formula & symmetry & system & method & remark & result \\
\hline
TaNb3B4 & Pm-3m & - & HSE06 & - & density of states within about 0.4 eV of the Fermi level 0.160 states/eV per atom; shear modulus (Hill average) 162.5 GPa; Young's modulus (Hill average) 402.5 GPa; highest zone-centre vibration of the computed cell 600.4 cm⁻¹; energy of mixing from TaB and NbB in the Fm-3m structure -0.942 meV/atom; Poisson's ratio (Hill average) 0.238 \\
NiAuSnSb & P3m1 & $\mathrm{Cd_{Sn}}$ defect, substitution level 1/9 & MACE-MPA-0 (machine-learned potential) & - & substitution energy 0.29 eV \\
orthorhombic LaFeO3 & Pnma & Ba substituting for La, 1 in 8 & PBEsol & - & density of states within about 0.4 eV of the Fermi level 0.499 states/eV per atom; spin polarisation near the Fermi level -62.83 %; net spin moment of the cell 23.39 μB; largest spin moment on one atom 2.499 μB \\
(100) Ti$_{2}$Ni surface & I4/mmm & t$_{film}$ = 13.4 Å & LDA & - & density of states within about 0.2 eV of the Fermi level 1.055 states/eV per atom \\
BaAgSb & P$\bar{6}$m2 & $\mathrm{Sn_{Sb}}$ defect (site 2 of 2), substitution level 1/12 & r2SCAN & - & substitution energy 1.12 eV \\
CaIrAl$_{5}$Ga & P4mm & - & r2SCAN & - & density of states within about 0.4 eV of the Fermi level 0.328 states/eV per atom \\
PtAgO2 & P2/m & - & r2SCAN & - & bulk modulus 141 GPa \\
Cd$_{3}$Hg$_{2}$Se$_{4}$Te & P1 & $\mathrm{Cu_{Hg}}$ defect (next to 2 Se and 2 Te), substitution level 1/6 & PET-OMat-S+D3(BJ) (machine-learned potential) & - & substitution energy 0.39 eV \\
ScTaO4 & Pmn21 & (100) surface, 3.9 Å film & HSE06 & - & computed band gap 6.36 eV \\
Hf3ZrSe7Te & P3m1 & Br substituting for Se (site 5 of 7), 1 in 21 & MS0 & - & density of states within about 0.4 eV of the Fermi level 0.250 states/eV per atom \\
(11$\bar{2}$0) IrCo surface & P$\bar{6}$m2 & t$_{film}$ = 7.9 Å & HISS & - & density of states within about 0.2 eV of the Fermi level 0.184 states/eV per atom; spin polarisation near the Fermi level 46.98 %; largest spin moment on one atom 2.396 μB \\
cubic perovskite SrSiO$_{3}$ & - & $\mathrm{Lu_{Sr}}$ defect, substitution level 1/8 & r2SCAN & doubtful & net spin moment of the cell 0.407 μB; largest spin moment on one atom 0.034 μB \\
MnB4 & - & (010) film, about 11 Å thick, with Al for the outermost B & PBEsol & doubtful & net moment 0.01 μB/atom \\
Pb$_{3}$CdSSe$_{3}$ & - & ultrathin sheet & HSE06 & - & computed widest gap near the Fermi level 1.762 eV; computed gap between filled and empty levels 1.762 eV \\
Hf$_{6}$Zr$_{2}$Mn & P$\bar{6}$2m & $\mathrm{Ta_{Zr}}$ defect, substitution level 1/6 & r²SCAN+SOC & doubtful: it includes the strain energy of another functional's geometry & substitution energy 0.22 eV \\
TiNb$_{11}$ & P2/m & - & r2SCAN & - & volume 17.9 Å³/atom \\
Pt3Zn2 & R-3m & (0001) surface, 10.6 Å film & BEEF-vdW & - & density of states within about 0.2 eV of the Fermi level 0.514 states/eV per atom \\
(100) Pb$_{4}$CdTe$_{5}$ surface & C2/m & t$_{film}$ = 3.9 Å & HISS & doubtful: it includes the strain energy of another functional's geometry & surface energy 0.32 J/m2 \\
Nb$_{2}$Sn$_{3}$S$_{10}$ & C2/m & ultrathin sheet, 2-layer slab & rVV10 & - & ionization energy 6.15 eV \\
hexagonal YGaO$_{3}$ & P6$_{3}$cm & $\mathrm{Hg_{Ga}}$ defect, substitution level 1/6 & r²SCAN+rVV10 & - & net spin moment of the cell 1 μB; largest spin moment on one atom 0.193 μB \\
(110) Fe$_{4}$NiAl$_{5}$ surface & P4/mmm & t$_{film}$ = 8.1 Å & r2SCAN & doubtful & work function 4.46 eV \\
Y$_{5}$Pd$_{2}$Ag & Fmmm & neutral $\mathrm{v_{Y}}$ defect (3-fold site), 32-atom cell, chemical potentials of the pure elements & r2SCAN & - & defect formation energy 1.87 eV \\
Ca2LaN2 & R-3m & neutral La vacancy, 35-atom cell, from the pure elements & LDA & doubtful: it includes the strain energy of another functional's geometry & defect formation energy 4.64 eV \\
(11$\bar{2}$0) Hf$_{4}$SbAsP$_{2}$ surface & P$\bar{6}$m2 & t$_{film}$ = 7.4 Å & HSE06 & - & computed band gap 0.00 eV \\
(11$\bar{2}$0) Na$_{4}$CdAs$_{2}$ surface & R$\bar{3}$m & t$_{film}$ = 5.1 Å & r2SCAN & - & electron affinity 2.29 eV \\
HfTa$_{3}$V$_{8}$ & P3m1 & $\mathrm{Bi_{Ta}}$ defect (next to 4 Ta and 12 V), 16.7% Bi-doped & LDA & - & density of states within about 0.4 eV of the Fermi level 1.217 states/eV per atom \\
SiSb$_{2}$Te$_{4}$ & R$\bar{3}$m & ultrathin sheet, 2-layer slab & HSE06 & - & computed smallest direct gap 0.695 eV; hole mass (harmonic mean over directions) 0.222 m_e \\
MoCuAl10 & P-1 & neutral Al vacancy (next to 10 Al, 1 Cu and 1 Mo), 36-atom cell & r2SCAN & - & density of states within about 0.4 eV of the Fermi level 0.443 states/eV per atom \\
InAlSb$_{2}$ & R3m & neutral $\mathrm{In_{Al}}$ defect (site 1 of 2), 32-atom cell, chemical potentials of the pure elements & HSE06 & doubtful: it includes the strain energy of another functional's geometry & defect formation energy 0.06 eV \\
RbC$_{3}$O$_{3}$ & C2/m & neutral $\mathrm{C_{i}}$ defect, 28-site supercell & PBEsol & - & reflectance at 589 nm 25.47 %; refractive index at 589 nm 1.484; extinction coefficient at 589 nm 1.339; refractive index at 193 nm 1.686; extinction coefficient at 193 nm 0.342 \\
Y$_{3}$Sc$_{2}$InN$_{6}$ & C2/m & - & PBEsol & doubtful & mean electron mass 0.30 m_e \\
Fe2Te3Se & Pm & neutral Se-on-Te antisite (site 2 of 3), 24-atom cell, from the pure elements & PBEsol & - & defect formation energy -0.23 eV \\